Calculated properties

Sb$_{4}$Te$_{3}$ (R-3m, rhombohedral), S substituting for Te (3-fold site), x_S = 8.33%; r2SCAN; lattice constant a 4.287 Å; lattice constant c 43.55 Å; mean distance from the doped site to its 3 nearest neighbours 2.692 Å; change in volume per atom -0.980 %
Ga$_{2}$Al$_{3}$AsSb$_{4}$ (Cm, monoclinic); PBEsol; bulk modulus 56 GPa
Pd$_{10}$Pb$_{2}$BiSb (I4/mmm, tetragonal); OFR2 (remark: doubtful: it includes the strain energy of another functional's geometry); formation energy -0.3 eV/atom
TiPt(110) surface (P4/mmm, tetragonal), 9.8 Å thick; PBEsol; density of states within about 0.2 eV of the Fermi level 1.370 states/eV per atom
PtSbSe(110) surface (Pmn2$_{1}$, orthorhombic), 9.6 Å thick; HSE06; work function 4.8 eV
Co$_{6}$Pd(11-20) surface (R-3m, rhombohedral), 6.3 Å thick; PBEsol; work function 4.6 eV
Nb$_{4}$Mn$_{5}$Al (P4/mmm, tetragonal); HSE06 (remark: doubtful: it includes the strain energy of another functional's geometry); formation energy 0.5 eV/atom
CsMnBiCl$_{6}$ (P312, trigonal), neutral Cl-site vacancy, supercell size: 27 atoms; PBEsol+DMFT; largest lasting moment of a d shell in the paramagnet 4.873 μB; largest instantaneous moment of a d shell 4.886 μB